crystal, space group, system, functional, remark, surface energy [J/m^2], measured
α-calcium nitride(111) surface, -, -, r²SCAN, -, 0.78, -
N1 Zr3(10-10) surface, R-3c, -, r²SCAN, -, 2.04, -
Mg2SeS, R3m, (01-18) surface, r²SCAN, -, 0.59, -
Sb1 Zr1(201) surface, P213, -, r²SCAN, -, 1.20, -
orthorhombic La2CoO4(111) surface, -, -, r²SCAN, -, 1.00, -
C2 Ta3(01-18) surface, R-3m, -, r²SCAN, -, 2.61, -
Co1 Sc1(110) surface, Pm-3m, -, r²SCAN, -, 1.98, -
Ag3 Al5 Ba1(131) surface, Cmcm, -, r²SCAN, -, 0.93, -
Al1 Mo3 Nb3 Sn1(10-14) surface, R3, -, r²SCAN, -, 2.48, -
La3 Nb8 O24(10-1) surface, C2/m, -, r²SCAN, -, 1.04, -
Cs2 In4 O7(11-20) surface, P-31m, -, r2SCAN+rVV10, -, 0.99, -
InAs, P42/mnm, (100) surface, r2SCAN+rVV10, -, 0.47, "InAs (F-43m): surface energy 0.43 J/m² (single crystal, (110) face, indentation)"
Ba2 Fe1 O5 Tl1(010) surface, C2/c, -, r2SCAN+U, may be polar, 1.00, -
Ta4Co2N, Fd-3m, (111) surface, r²SCAN, -, 2.82, -
Ag3 Ca1 Ga2(130) surface, Cmmm, -, r²SCAN, -, 0.91, -
Lu1 O4 Y1(11-20) surface, P3m1, -, r2SCAN+rVV10, perhaps lowered by a distortion, 1.30, -
delta-NbNi3(100) surface, -, spin polarization neglected, r²SCAN, -, 2.38, -
Ca1 La2 Sb2(001) surface, I4/mmm, -, r2SCAN+rVV10, -, 0.53, -
Fe8Co, I4/mmm, (321) surface, r²SCAN, -, 2.73, -
Ge1 Ni6 Sb1(0001) surface, P-6m2, spin polarization neglected, r²SCAN, -, 1.42, -
perovskite HoGaO3(001) surface, -, -, r2SCAN+rVV10, -, 1.87, -
Al3 O6 Y1(110) surface, C2/c, -, r²SCAN, -, 1.07, -
La2 Ni1 O6 Rh1(11-3) surface, P21/c, -, r²SCAN, -, 1.35, -
Cu1 In1 S4 Si1(121) surface, I-4, -, r²SCAN, may be polar, 0.49, -